Relaxed structures from a DFT study of B on Ga's site next to a vacancy of As in GaAs (F-43m)

They can include metastable forms and reference structures, such as a clean host or a free molecule. Learned potentials proposed many of the starting structures, and made any amorphous part.

A periodic cell (As107BGa107, charge -1), relaxed in HSE06:
215
Lattice="0 0 -17.0037 17.0042 0 0 0 -17.0043 0" pbc="T T T"
Ga 5.548 -16.965 -16.963
Ga 11.33 -16.999 -16.999
Ga 8.484 -14.176 -16.991
Ga 16.942 -11.377 -16.996
Ga 5.671 -11.334 -16.997
Ga 2.824 -8.521 -16.993
Ga 5.632 -5.625 -16.994
Ga 8.46 -2.806 -16.994
Ga 14.281 -14.199 -16.921
Ga 2.752 -2.744 -16.931
Ga 2.479 -14.087 -16.735
As 15.718 -1.29 -15.784
As 7.053 -15.581 -15.581
As 12.759 -15.591 -15.595
As 9.922 -12.761 -15.59
As 4.254 -12.738 -15.59
As 1.422 -9.958 -15.596
As 12.794 -9.967 -15.584
As 7.098 -9.907 -15.588
As 4.248 -7.087 -15.591
As 9.931 -7.068 -15.583
As 15.585 -7.102 -15.587
As 1.41 -4.278 -15.588
As 7.031 -4.2 -15.568
As 12.775 -4.23 -15.591
As 9.909 -1.41 -15.586
As 15.817 -12.948 -15.504
As 4.062 -1.251 -15.493
Ga 0.997 -14.667 -14.638
Ga 14.278 -11.458 -14.255
Ga 8.484 -16.993 -14.174
Ga 14.275 -16.93 -14.212
Ga 5.647 -14.157 -14.151
Ga 11.348 -14.173 -14.172
Ga 8.51 -11.336 -14.171
Ga 0.019 -8.533 -14.188
Ga 5.687 -8.485 -14.17
Ga 11.361 -8.524 -14.187
Ga 2.839 -5.679 -14.16
Ga 14.182 -5.669 -14.176
Ga 8.492 -5.633 -14.179
Ga 0.038 -2.79 -14.229
Ga 11.354 -2.809 -14.176
Ga 5.565 -2.744 -14.184
Ga 2.505 -16.734 -14.083
Ga 2.888 -11.326 -14.144
As 15.827 -15.526 -12.963
As 1.495 -12.869 -12.867
As 9.921 -15.59 -12.761
As 12.802 -12.777 -12.783
As 15.604 -9.97 -12.795
As 9.94 -9.928 -12.757
As 1.414 -7.095 -12.759
As 7.104 -7.071 -12.752
As 12.768 -7.097 -12.765
As 4.246 -4.248 -12.752
As 9.935 -4.238 -12.762
As 15.592 -4.209 -12.802
As 7.07 -1.413 -12.759
As 12.82 -1.391 -12.814
As 4.269 -15.593 -12.724
As 7.092 -12.748 -12.748
As 4.279 -9.887 -12.738
As 1.403 -1.451 -12.708
Ga 14.292 -14.245 -11.474
Ga 0.034 -11.441 -11.443
Ga 11.377 -11.361 -11.362
Ga 14.196 -8.538 -11.369
Ga 0.001 -5.65 -11.368
Ga 14.175 -2.822 -11.352
Ga 11.373 -0.001 -11.371
Ga 16.954 -0.002 -11.377
Ga 5.68 -16.996 -11.324
Ga 8.511 -14.172 -11.335
Ga 2.892 -14.145 -11.325
Ga 5.683 -11.327 -11.326
Ga 2.839 -8.498 -11.328
Ga 8.521 -8.504 -11.342
Ga 5.673 -5.66 -11.338
Ga 11.345 -5.675 -11.35
Ga 2.826 -2.855 -11.323
Ga 8.5 -2.828 -11.349
As 1.424 -15.597 -9.959
As 12.804 -15.583 -9.978
As 15.609 -12.794 -9.972
As 1.417 -9.972 -9.973
As 15.595 -7.095 -9.95
As 7.104 -15.587 -9.902
As 9.942 -12.756 -9.929
As 4.281 -12.737 -9.886
As 7.103 -9.912 -9.912
As 12.771 -9.932 -9.934
As 4.252 -7.074 -9.91
As 9.928 -7.084 -9.921
As 1.41 -4.266 -9.908
As 12.758 -4.251 -9.935
As 7.086 -4.241 -9.915
As 4.25 -1.419 -9.921
As 9.93 -1.408 -9.939
As 15.576 -1.414 -9.914
Ga 2.825 -16.996 -8.521
Ga 0.02 -14.191 -8.534
Ga 5.688 -14.171 -8.484
Ga 11.367 -14.186 -8.53
Ga 14.197 -11.369 -8.541
Ga 2.838 -11.329 -8.498
Ga 8.522 -11.342 -8.505
Ga 0.008 -8.538 -8.537
Ga 5.672 -8.499 -8.498
Ga 11.348 -8.514 -8.514
Ga 2.829 -5.665 -8.487
Ga 8.501 -5.667 -8.504
Ga 14.174 -5.683 -8.524
Ga 5.662 -2.823 -8.494
Ga 11.329 -2.837 -8.516
Ga 16.998 -2.833 -8.51
Ga 8.517 0.001 -8.486
Ga 14.158 -0.002 -8.512
As 4.248 -15.59 -7.087
As 9.935 -15.582 -7.07
As 15.585 -15.588 -7.103
As 1.413 -12.76 -7.096
As 7.104 -12.751 -7.071
As 12.77 -12.765 -7.099
As 15.596 -9.952 -7.097
As 4.252 -9.91 -7.074
As 9.929 -9.92 -7.084
As 1.408 -7.096 -7.094
As 7.082 -7.077 -7.077
As 12.757 -7.092 -7.093
As 15.58 -4.259 -7.097
As 4.242 -4.235 -7.067
As 9.911 -4.245 -7.084
As 1.416 -1.418 -7.095
As 7.067 -1.402 -7.063
As 12.734 -1.415 -7.088
Ga 2.838 -14.162 -5.679
Ga 14.182 -14.176 -5.668
Ga 5.673 -11.338 -5.661
Ga 11.346 -11.35 -5.676
Ga 2.828 -8.49 -5.663
Ga 8.501 -8.504 -5.667
Ga 14.174 -8.525 -5.684
Ga 5.661 -5.657 -5.656
Ga 11.327 -5.676 -5.677
Ga 16.992 -5.67 -5.67
Ga 8.486 -2.828 -5.661
Ga 14.147 -2.85 -5.691
Ga 16.996 -0.004 -5.691
Ga 5.632 -16.996 -5.625
Ga 8.494 -14.177 -5.634
Ga 0 -11.371 -5.649
Ga 2.826 -2.808 -5.646
Ga 11.336 -0.005 -5.644
As 1.407 -15.588 -4.279
As 1.408 -9.911 -4.263
As 12.759 -9.935 -4.252
As 15.581 -7.097 -4.26
As 12.734 -4.253 -4.254
As 15.572 -1.428 -4.28
As 7.029 -15.568 -4.199
As 12.774 -15.589 -4.232
As 4.244 -12.752 -4.248
As 9.936 -12.761 -4.238
As 15.592 -12.802 -4.208
As 7.085 -9.915 -4.242
As 4.241 -7.068 -4.235
As 9.911 -7.083 -4.246
As 1.409 -4.238 -4.238
As 7.062 -4.231 -4.231
As 4.184 -1.379 -4.176
As 9.888 -1.404 -4.234
Ga 2.824 -11.326 -2.853
Ga 14.147 -5.69 -2.852
Ga 8.46 -16.994 -2.806
Ga 0.032 -14.234 -2.788
Ga 11.355 -14.175 -2.808
Ga 14.175 -11.352 -2.821
Ga 8.499 -11.349 -2.829
Ga 5.661 -8.496 -2.822
Ga 11.329 -8.517 -2.838
Ga 16.997 -8.51 -2.832
Ga 8.486 -5.661 -2.828
Ga 2.825 -5.647 -2.807
Ga 5.637 -2.807 -2.807
Ga 11.306 -2.839 -2.839
Ga 16.953 -2.84 -2.84
Ga 14.176 -0.038 -2.831
Ga 2.75 -16.932 -2.745
Ga 5.562 -14.183 -2.743
As 9.909 -15.585 -1.411
As 7.069 -12.761 -1.413
As 12.821 -12.813 -1.39
As 1.391 -12.707 -1.448
As 4.247 -9.923 -1.418
As 9.928 -9.939 -1.409
As 15.576 -9.913 -1.414
As 1.416 -7.095 -1.417
As 7.066 -7.063 -1.402
As 12.735 -7.087 -1.417
As 15.574 -4.281 -1.43
As 4.184 -4.175 -1.38
As 9.888 -4.234 -1.405
As 7.018 -1.374 -1.375
As 12.732 -1.423 -1.425
As 15.711 -15.785 -1.29
As 1.207 -1.298 -1.299
As 4.054 -15.494 -1.246
B 16.641 -0.364 -0.366
Ga 11.373 -11.37 -0.001
Ga 8.514 -8.489 0
Ga 14.156 -8.51 -0.003
Ga 16.997 -5.69 -0.002
Ga 11.336 -5.643 -0.007
Ga 14.179 -2.83 -0.042

A periodic cell (As107BGa107, net moment 1 μB), relaxed in HSE06:
215
Lattice="0 0 -17.0037 17.0042 0 0 0 -17.0043 0" pbc="T T T"
Ga 11.376 -16.949 -16.995
Ga 5.636 -11.371 -16.997
Ga 0.03 -11.317 -16.974
Ga 2.847 -8.498 -16.996
Ga 0.023 -5.681 -16.981
Ga 5.676 -5.657 -16.996
Ga 11.373 -5.641 -16.999
Ga 2.826 -2.827 -16.983
Ga 8.518 -2.812 -17.002
Ga 14.297 -2.786 -16.996
Ga 5.663 -0.004 -16.992
B 0.266 -0.272 -16.738
As 12.967 -15.522 -15.8
As 1.295 -15.809 -15.709
As 15.605 -12.801 -15.666
As 15.817 -1.303 -15.702
As 7.088 -15.588 -15.587
As 4.197 -12.809 -15.598
As 9.946 -12.765 -15.605
As 1.435 -9.898 -15.569
As 7.082 -9.944 -15.594
As 12.767 -9.927 -15.598
As 4.27 -7.086 -15.58
As 9.939 -7.077 -15.595
As 15.592 -7.089 -15.581
As 1.437 -4.266 -15.567
As 7.106 -4.242 -15.585
As 12.812 -4.198 -15.599
As 4.262 -1.428 -15.571
As 9.953 -1.392 -15.598
Ga 14.264 -16.969 -14.288
Ga 16.998 -14.252 -14.257
Ga 11.457 -14.189 -14.287
Ga 8.522 -16.997 -14.176
Ga 5.658 -14.178 -14.175
Ga 2.833 -11.355 -14.171
Ga 8.516 -11.353 -14.18
Ga 14.189 -11.379 -14.22
Ga 0.008 -8.498 -14.157
Ga 5.679 -8.517 -14.167
Ga 11.349 -8.507 -14.179
Ga 2.851 -5.68 -14.153
Ga 8.519 -5.667 -14.172
Ga 14.183 -5.659 -14.171
Ga 0.021 -2.827 -14.178
Ga 5.687 -2.835 -14.16
Ga 11.366 -2.815 -14.178
Ga 2.82 -0.011 -14.184
As 4.242 -15.595 -12.762
As 9.985 -15.571 -12.818
As 15.599 -15.592 -12.762
As 1.406 -12.809 -12.807
As 7.086 -12.762 -12.764
As 12.774 -12.766 -12.781
As 4.252 -9.933 -12.752
As 9.924 -9.922 -12.765
As 15.593 -9.947 -12.78
As 7.093 -7.085 -12.756
As 12.762 -7.083 -12.763
As 9.939 -4.238 -12.765
As 15.599 -4.243 -12.758
As 7.102 -1.408 -12.751
As 12.822 -1.38 -12.828
As 1.424 -7.086 -12.734
As 4.263 -4.249 -12.741
As 1.433 -1.428 -12.742
Ga 11.374 -16.999 -11.384
Ga 8.527 -14.18 -11.369
Ga 0.006 -11.371 -11.368
Ga 11.344 -11.348 -11.361
Ga 14.181 -8.515 -11.356
Ga 14.182 -2.814 -11.361
Ga 2.829 -14.178 -11.346
Ga 14.183 -14.175 -11.348
Ga 5.671 -11.348 -11.333
Ga 2.837 -8.517 -11.325
Ga 8.507 -8.506 -11.341
Ga 0.008 -5.657 -11.328
Ga 5.675 -5.672 -11.329
Ga 11.345 -5.664 -11.344
Ga 2.844 -2.835 -11.317
Ga 8.515 -2.831 -11.338
Ga 0.012 -0.004 -11.341
Ga 5.665 0 -11.339
As 1.417 -15.588 -9.916
As 7.079 -15.579 -9.925
As 12.759 -15.586 -9.93
As 4.24 -12.762 -9.918
As 9.919 -12.755 -9.935
As 15.59 -12.758 -9.924
As 1.41 -9.944 -9.922
As 7.082 -9.919 -9.922
As 12.754 -9.923 -9.937
As 4.248 -7.085 -9.911
As 9.92 -7.079 -9.928
As 15.592 -7.092 -9.925
As 1.418 -4.242 -9.898
As 7.088 -4.243 -9.916
As 12.761 -4.232 -9.938
As 4.253 -1.408 -9.902
As 9.938 -1.399 -9.94
As 15.591 -1.411 -9.92
Ga 2.828 -16.997 -8.482
Ga 14.175 -16.998 -8.508
Ga 5.635 -14.18 -8.477
Ga 11.337 -14.169 -8.517
Ga 17.002 -14.172 -8.5
Ga 2.824 -11.353 -8.488
Ga 8.494 -11.342 -8.51
Ga 14.172 -11.332 -8.513
Ga 0 -8.51 -8.495
Ga 5.663 -8.506 -8.497
Ga 11.335 -8.504 -8.517
Ga 2.832 -5.667 -8.485
Ga 8.5 -5.667 -8.504
Ga 14.171 -5.66 -8.519
Ga 0.002 -2.812 -8.486
Ga 5.666 -2.831 -8.489
Ga 11.336 -2.828 -8.514
Ga 8.491 -0.001 -8.513
As 9.906 -15.578 -7.098
As 15.581 -15.583 -7.08
As 1.399 -12.765 -7.058
As 7.07 -12.755 -7.085
As 12.742 -12.742 -7.098
As 4.239 -9.922 -7.081
As 9.907 -9.914 -7.097
As 15.583 -9.928 -7.076
As 1.409 -7.077 -7.065
As 7.076 -7.079 -7.084
As 12.748 -7.072 -7.104
As 4.239 -4.238 -7.065
As 9.913 -4.238 -7.091
As 15.594 -4.249 -7.083
As 1.406 -1.392 -7.051
As 7.064 -1.399 -7.066
As 12.757 -1.412 -7.087
As 4.186 -15.571 -7.019
Ga 8.488 -14.169 -5.668
Ga 14.188 -14.127 -5.686
Ga 5.643 -11.348 -5.66
Ga 11.327 -11.321 -5.677
Ga 2.825 -8.507 -5.656
Ga 8.487 -8.504 -5.67
Ga 14.169 -8.483 -5.686
Ga 5.66 -5.664 -5.659
Ga 11.324 -5.667 -5.68
Ga 8.49 -2.828 -5.668
Ga 14.16 -2.849 -5.674
Ga 11.311 -0.006 -5.693
Ga 5.62 -16.999 -5.631
Ga 0.009 -16.949 -5.628
Ga 16.992 -11.351 -5.639
Ga 0.005 -5.641 -5.631
Ga 2.826 -2.815 -5.638
Ga 2.717 -14.189 -5.547
As 12.717 -15.527 -4.287
As 9.906 -12.742 -4.262
As 7.067 -9.923 -4.25
As 12.727 -9.872 -4.277
As 9.9 -7.072 -4.256
As 12.751 -4.261 -4.253
As 7.074 -15.586 -4.245
As 4.223 -12.766 -4.23
As 15.562 -12.754 -4.209
As 1.406 -9.927 -4.237
As 4.241 -7.083 -4.242
As 15.59 -7.085 -4.25
As 1.405 -4.198 -4.193
As 7.066 -4.232 -4.243
As 4.176 -1.38 -4.182
As 9.917 -1.412 -4.247
As 15.623 -1.431 -4.243
As 1.204 -15.522 -4.037
Ga 13.94 -0.188 -3.065
Ga 14.128 -11.293 -2.876
Ga 8.497 -16.998 -2.829
Ga 5.656 -14.175 -2.821
Ga 11.319 -14.127 -2.816
Ga 2.784 -11.379 -2.815
Ga 8.492 -11.332 -2.832
Ga 5.648 -8.515 -2.824
Ga 11.318 -8.483 -2.835
Ga 16.998 -8.507 -2.819
Ga 2.833 -5.659 -2.821
Ga 8.485 -5.66 -2.833
Ga 14.169 -5.68 -2.835
Ga 5.643 -2.814 -2.822
Ga 11.33 -2.849 -2.844
Ga 2.716 -16.969 -2.74
Ga 0.008 -2.786 -2.707
Ga 16.572 -14.223 -2.455
As 4.242 -15.592 -1.405
As 9.924 -15.583 -1.423
As 1.338 -12.801 -1.399
As 7.08 -12.758 -1.415
As 12.795 -12.754 -1.442
As 4.224 -9.947 -1.411
As 9.929 -9.928 -1.421
As 15.586 -9.932 -1.418
As 1.423 -7.089 -1.413
As 7.079 -7.092 -1.412
As 12.755 -7.085 -1.414
As 15.597 -4.283 -1.408
As 4.246 -4.243 -1.405
As 9.921 -4.249 -1.41
As 7.084 -1.411 -1.413
As 12.762 -1.431 -1.381
As 1.302 -1.303 -1.187
Ga 14.549 -14.223 -0.432
Ga 2.747 -14.252 -0.006
Ga 8.504 -14.172 -0.002
Ga 11.365 -11.351 -0.012
Ga 8.509 -8.51 -0.001
Ga 14.185 -8.507 -0.006

A periodic cell (As107BGa107, charge +1), relaxed in HSE06:
215
Lattice="0 0 -17.0037 17.0042 0 0 0 -17.0043 0" pbc="T T T"
Ga 14.142 -14.184 -16.995
Ga 11.323 -11.344 -16.996
Ga 11.221 -5.644 -16.989
Ga 5.729 -0.07 -16.978
Ga 16.998 0.001 -17.001
Ga 10.968 -0.043 -16.587
As 7.202 -4.133 -15.802
As 1.417 -15.589 -15.591
As 7.157 -15.632 -15.605
As 12.708 -15.585 -15.56
As 4.274 -12.779 -15.592
As 9.918 -12.768 -15.588
As 15.577 -12.76 -15.583
As 1.428 -9.92 -15.59
As 7.077 -9.928 -15.59
As 12.753 -9.923 -15.591
As 4.265 -7.067 -15.595
As 9.912 -7.136 -15.594
As 15.587 -7.086 -15.592
As 12.751 -4.268 -15.623
As 1.411 -4.246 -15.59
As 4.238 -1.419 -15.599
As 15.579 -1.413 -15.583
Ga 8.918 -0.043 -14.538
Ga 8.517 -5.644 -14.285
Ga 5.758 -2.773 -14.254
Ga 2.833 -16.999 -14.174
Ga 14.189 -16.962 -14.19
Ga 0.009 -14.163 -14.17
Ga 5.71 -14.208 -14.187
Ga 2.854 -11.347 -14.178
Ga 8.51 -11.344 -14.183
Ga 14.191 -11.316 -14.166
Ga 0.02 -8.493 -14.169
Ga 5.677 -8.493 -14.18
Ga 11.348 -8.526 -14.158
Ga 14.182 -5.689 -14.158
Ga 2.857 -5.64 -14.179
Ga 0 -2.826 -14.172
Ga 11.378 -14.121 -14.128
Ga 11.594 -3.044 -13.912
As 7.292 -1.352 -12.965
As 4.275 -15.599 -12.772
As 9.947 -15.585 -12.798
As 1.434 -12.755 -12.754
As 7.094 -12.761 -12.768
As 4.262 -9.914 -12.763
As 9.915 -9.923 -12.753
As 1.439 -7.064 -12.761
As 7.097 -7.031 -12.808
As 9.883 -4.268 -12.756
As 4.325 -4.212 -12.819
As 15.589 -4.248 -12.756
As 1.422 -1.415 -12.758
As 15.598 -15.575 -12.743
As 12.779 -12.705 -12.727
As 15.608 -9.905 -12.748
As 12.757 -7.096 -12.749
As 12.795 -1.355 -12.711
Ga 5.778 -0.016 -11.452
Ga 8.512 -14.184 -11.365
Ga 8.502 -8.477 -11.37
Ga 5.677 -5.647 -11.361
Ga 2.877 -2.825 -11.371
Ga 8.489 -2.78 -11.373
Ga 0.012 -17.001 -11.335
Ga 11.317 -16.962 -11.318
Ga 2.856 -14.179 -11.341
Ga 14.18 -14.154 -11.327
Ga 0.015 -11.337 -11.333
Ga 5.676 -11.341 -11.349
Ga 11.34 -11.316 -11.315
Ga 2.842 -8.498 -11.344
Ga 14.186 -8.502 -11.321
Ga 0.013 -5.662 -11.335
Ga 11.348 -5.689 -11.324
Ga 14.201 -2.843 -11.305
As 7.095 -4.226 -9.951
As 4.312 -1.4 -9.984
As 1.431 -15.588 -9.919
As 7.102 -15.598 -9.948
As 12.763 -15.575 -9.909
As 4.262 -12.755 -9.924
As 9.923 -12.76 -9.929
As 15.599 -12.748 -9.908
As 1.425 -9.913 -9.921
As 7.093 -9.911 -9.941
As 12.758 -9.905 -9.898
As 4.262 -7.071 -9.939
As 9.914 -7.086 -9.919
As 15.594 -7.072 -9.912
As 1.438 -4.233 -9.938
As 12.75 -4.248 -9.917
As 9.923 -1.413 -9.927
As 15.603 -1.407 -9.903
Ga 14.171 -17.001 -8.49
Ga 0.008 -14.174 -8.494
Ga 5.677 -14.185 -8.517
Ga 11.336 -14.163 -8.493
Ga 2.838 -11.339 -8.507
Ga 8.503 -11.34 -8.506
Ga 14.173 -11.337 -8.488
Ga 0.002 -8.502 -8.5
Ga 5.669 -8.503 -8.521
Ga 11.337 -8.493 -8.482
Ga 2.833 -5.666 -8.516
Ga 14.171 -5.662 -8.489
Ga 8.501 -5.648 -8.521
Ga 0.014 -2.834 -8.488
Ga 5.671 -2.825 -8.524
Ga 11.334 -2.826 -8.502
Ga 2.866 -0.007 -8.525
Ga 8.505 0.001 -8.508
As 4.262 -15.594 -7.086
As 9.915 -15.589 -7.085
As 15.587 -15.588 -7.071
As 1.42 -12.752 -7.083
As 7.092 -12.776 -7.084
As 12.752 -12.755 -7.068
As 4.253 -9.919 -7.095
As 9.916 -9.92 -7.074
As 15.585 -9.913 -7.077
As 1.413 -7.077 -7.089
As 7.085 -7.077 -7.109
As 12.745 -7.064 -7.063
As 4.247 -4.241 -7.105
As 9.916 -4.246 -7.091
As 15.568 -4.233 -7.064
As 1.427 -1.407 -7.075
As 7.082 -1.414 -7.095
As 12.748 -1.415 -7.08
Ga 11.332 -16.999 -5.669
Ga 2.831 -14.179 -5.671
Ga 5.664 -11.351 -5.682
Ga 16.999 -11.339 -5.664
Ga 2.824 -8.509 -5.679
Ga 8.49 -8.488 -5.672
Ga 14.162 -8.498 -5.66
Ga 5.648 -5.679 -5.698
Ga 16.99 -5.666 -5.669
Ga 2.84 -2.837 -5.662
Ga 8.494 -2.833 -5.684
Ga 5.678 -0.004 -5.661
Ga 8.5 -14.201 -5.64
Ga 14.165 -14.179 -5.646
Ga 11.328 -11.347 -5.648
Ga 11.327 -5.64 -5.645
Ga 14.135 -2.825 -5.625
Ga 16.981 -0.007 -5.636
As 4.249 -12.766 -4.253
As 7.079 -9.922 -4.27
As 4.237 -7.085 -4.265
As 7.069 -4.261 -4.282
As 1.397 -4.241 -4.255
As 9.907 -1.419 -4.264
As 1.417 -15.594 -4.24
As 7.095 -15.638 -4.199
As 12.734 -15.599 -4.227
As 9.914 -12.779 -4.228
As 15.582 -12.755 -4.24
As 1.407 -9.919 -4.249
As 12.743 -9.914 -4.24
As 9.911 -7.067 -4.237
As 15.567 -7.071 -4.24
As 12.688 -4.212 -4.178
As 4.265 -1.419 -4.237
As 15.522 -1.399 -4.19
Ga 5.642 -8.525 -2.861
Ga 2.804 -5.679 -2.854
Ga 5.669 -14.183 -2.833
Ga 11.319 -14.208 -2.792
Ga 16.99 -14.185 -2.825
Ga 2.82 -11.351 -2.838
Ga 8.496 -11.334 -2.848
Ga 14.157 -11.341 -2.826
Ga 11.327 -8.493 -2.825
Ga 16.985 -8.503 -2.833
Ga 8.444 -5.677 -2.846
Ga 14.145 -5.647 -2.826
Ga 5.66 -2.88 -2.843
Ga 16.982 -2.825 -2.831
Ga 8.528 -0.07 -2.774
Ga 2.841 -0.004 -2.824
Ga 11.253 -2.773 -2.744
Ga 14.054 -0.016 -2.724
As 4.303 -15.638 -1.407
As 15.559 -15.598 -1.4
As 1.419 -12.776 -1.41
As 12.738 -12.761 -1.408
As 7.067 -12.731 -1.435
As 4.232 -9.922 -1.424
As 9.916 -9.928 -1.425
As 15.565 -9.911 -1.409
As 1.393 -7.077 -1.418
As 7.066 -7.115 -1.436
As 12.698 -7.031 -1.405
As 4.221 -4.26 -1.433
As 15.555 -4.226 -1.407
As 1.407 -1.414 -1.42
As 9.901 -15.633 -1.345
As 9.704 -4.133 -1.301
As 7.203 -1.629 -1.299
As 12.541 -1.351 -1.21
B 8.138 -3.201 -0.364
Ga 5.656 -5.677 -0.059
Ga 2.862 -14.201 -0.002
Ga 8.47 -14.151 -0.032
Ga 5.654 -11.334 -0.007
Ga 17 -11.34 0.001
Ga 2.83 -8.488 -0.012
Ga 8.484 -8.533 -0.018
Ga 14.136 -8.477 -0.001
Ga 16.985 -5.648 -0.001
Ga 2.818 -2.833 -0.009
Ga 14.133 -2.78 -0.014
